DFT results

[ωB97M-V/C-PCM//B3LYP-D4] aqueous reaction in which H2O2 oxidizes GeF3-H at its Ge–H bond, 3 additional explicit water molecules, 1 M etchant, stepwise oxidation (remark: this method missed its lab check): Gibbs energy of the reactant complex relative to the separated reactants (25 °C) = 41.8 kJ/mol, Gibbs energy of the first transition state relative to the separated reactants (2 Ge-O bonds form, 25 °C) = 43.8 kJ/mol, Gibbs energy of the first intermediate relative to the separated reactants (adduct, 25 °C) = 7.5 kJ/mol, Gibbs energy of the second intermediate relative to the separated reactants (adduct, 25 °C) = 34.3 kJ/mol, Gibbs energy of the product complex relative to the separated reactants (25 °C) = -375.2 kJ/mol
[scalar-relativistic LDA] an isolated pair of neutral Sc and Tl atoms, lowest electronic state found, relative to the separate atoms (remark: not checked against measurements): interaction energy (0.7 Å apart) = 739.6 eV, interaction energy (0.8 Å apart) = 442.4 eV, interaction energy (0.9 Å apart) = 276.1 eV
[HSE06] tetragonal TiSrO3, Al_{Ti}, charge +1, spin 1, about C1 symmetry, nucleus: O with 2 Ti at 1.90 to 2.04 Å and 2 Sr at 2.67 to 2.72 Å, 2.72 Å from the atom with the most spin, mean of 2 alike (remark: some of the distortion may be the host's own): isotropic ¹⁷O hyperfine coupling a = -3.99 MHz, axial ¹⁷O hyperfine coupling b (A∥ = a + 2b) = -4.65 MHz, quadrupole coupling eQVzz/h of ¹⁷O = -1.49 MHz, field-gradient asymmetry η = 0.77, net spin on the atom (in its Voronoi cell) = 0.053 electrons, net s spin on the atom (in its PAW sphere) = 0.001 electrons
[r2SCAN ΔSCF] 2H-WS2 in P63/mmc, Cl on S's site next to a vacancy of S, 2H polytype, at the measured lattice, charge +1, atom: Cl with 3 W at 2.43 Å, part of the defect (remark: such values missed their lab check, which had only other elements): core-level Cl 2p binding-energy shift (relative to Cl on S's site at charge +1) = 0.00 eV, initial-state part of the Cl 2p shift (relative to Cl on S's site at charge +1) = 0.00 eV, final-state (screening) part of the Cl 2p shift (relative to Cl on S's site at charge +1) = 0.00 eV
[r2SCAN+rVV10] F-terminated Si(100)-(2×1), one F per dimer atom, etch step (*Si)2(*SiF)GeF + HF(g) → (*Si)(*SiF)GeF2 + *SiH (HF breaking the Ge-Si back bond; Ge in place of the reacting Si atom), in-plane supercell area: 1.18 nm2 (remark: not checked against measurements): adsorption energy before reaction (negative if bound) = -0.58 eV, reaction energy (from the separated reactants to the product) = -0.01 eV
[scalar-relativistic r2SCAN] isolated Fe⁰–Sr⁰ atom pair, lowest state found, a positive value means Sr is the positive end of the dipole: dipole moment (0.6 Å apart) = -1.12 D, dipole moment (0.7 Å apart) = -1.37 D, dipole moment (0.8 Å apart) = 1.77 D, dipole moment (0.9 Å apart) = 0.33 D, dipole moment (1 Å apart) = -0.35 D, dipole moment (1.1 Å apart) = -0.39 D
[r2SCAN] amorphous Ga-Zn oxide (Ga:Zn = 1:2), O atom (of a hydroxyl; neighbours Ga at 1.85 Å (which has 4 O), Zn at 1.97 Å (4 O); H at 1.010 Å; 1.01 Å from the defect) at interstitial H (charge -1; as a hydroxyl; nearest metals Zn at 2.4 Å, Ga at 2.4 Å, Zn at 2.4 Å, Zn at 2.7 Å and Zn at 2.7 Å) (remark: such values missed their lab check; a learned potential made the glass; metals trap two of the electrons, and in HSE06 such forms are almost never as stable as charge +1): quadrupole coupling C_Q of ¹⁷O = 5.22 MHz, field-gradient asymmetry η = 0.66
[HSE06 on r2SCAN geometries] gallium zinc oxide (amorphous, 5 Ga per 1 Zn), Zn atom (bonded to 5 O; 3.54 Å from the defect) at an O vacancy (charge +2; the missing O was bonded to 2 Ga and 2 Zn; nearest metals Ga at 2.2 Å, Ga at 2.4 Å, Zn at 2.5 Å, Zn at 2.7 Å and Ga at 3.0 Å) (remark: such values missed their lab check; a learned potential made the glass; includes a lasting rearrangement of the glass): quadrupole coupling C_Q of ⁶⁷Zn = 21.4 MHz
[PBEsol on HSE06 geometries] amorphous HfO2 film on amorphous Al2O3, O vacancy (charge +2; 1.9 Å into the amorphous Al2O3 from the interface; nearest its centre are O at 1.8 Å, Al at 2.0 Å and O at 2.0 Å) in a stack (remark: atoms' shifts narrowly missed their lab check; one small model of the interface; includes a wider rearrangement of the stack): initial-state O 1s binding-energy shift caused by the defect (one atom 1.8 Å from the defect's centre) = 1.13 eV, initial-state Al 2p binding-energy shift caused by the defect (mean over 2 atoms 2.0 Å from the defect's centre) = 0.32 eV, initial-state O 1s binding-energy shift caused by the defect (one atom 2.0 Å from the defect's centre) = 0.44 eV, initial-state O 1s binding-energy shift caused by the defect (one atom 2.1 Å from the defect's centre) = 0.32 eV, initial-state Al 2p binding-energy shift caused by the defect (one atom 2.2 Å from the defect's centre) = 0.24 eV, initial-state O 1s binding-energy shift caused by the defect (one atom 2.3 Å from the defect's centre) = 0.88 eV
[r2SCAN+rVV10] sp²-hybridized amorphous BN, one HF molecule, most favorable site in one cell, center to nearest glass atom 2.72 Å before insertion, shortest contact after insertion 1.74 Å for H–N, no thermal motion (remark: the glass is a bond-switching model; for the intact gas, which may also react with the glass): harmonic wavenumber of the guest with the glass held still (highest mode) = 3080 cm-1, harmonic wavenumber of the guest with the glass held still (2nd highest mode) = 890 cm-1, harmonic wavenumber of the guest with the glass held still (3rd highest mode) = 820 cm-1, harmonic wavenumber of the guest with the glass held still (4th highest mode) = 180 cm-1, harmonic wavenumber of the guest with the glass held still (5th highest mode) = 110 cm-1, harmonic wavenumber of the guest with the glass held still (6th highest mode) = 60 cm-1
[optB88-vdW//rev-vdW-DF2] surface-bound SiHF on silicon-terminated C54-TiSi2(111) (remark: the same calculation in rev-vdW-DF2 missed its lab check): formation energy (against HF(g), SiH4(g) and H2(g)) = -1.55 eV
[PBEsol ΔSCF on r2SCAN+rVV10 geometries] (101) face of alpha-cristobalite SiO2 carrying 4.9 hydroxyls per square nanometre as single silanols, B atom (in BClH2N; bonded to N and Cl, and to O of the surface) of the adsorbed product of the step O-BCl2* + NH3 → O-BCl(NH2)* + HCl (earlier: BCl3 binds at O-H and loses Cl as HCl), adsorbed at an areal density of 0.61/nm² (remark: its lab check passed, but had no case like this; the product may have lower forms): core-level B 1s binding energy (from the vacuum level of the adsorbate-free surface, calibrated to one measured line) = 198.44 eV